DFT results

transition-state theory on optB88-vdW//r2SCAN+rVV10 (no better than guessing on published processes) gives the initial uptake of Mo(CO)6 after the inhibitor 1,3-dimethylimidazol-2-ylidene (100 Pa; a full layer wherever it stays) on bare Mo(110) vs. amorphous Si3N4 (4.3 nm⁻² NH2, 4.3 nm⁻² NH) (at 10 Pa precursor) (remark: r2SCAN+rVV10 missed its lab check on sticking probabilities; first steps on ideal surfaces, not a film's selectivity; one patch of a glass that a learned potential made; the slab has a lower form; this approach missed its lab check on selectivity; uptake on Mo(110) may be too high) a lg of the substrate-to-substrate uptake rate ratio, Mo(110) divided by Si3N4, T = 150 °C of -7.1, a lg of the substrate-to-substrate uptake rate ratio, Mo(110) divided by Si3N4, T = 250 °C of -6.4 and a lg of the substrate-to-substrate uptake rate ratio, Mo(110) divided by Si3N4, T = 350 °C of -5.9.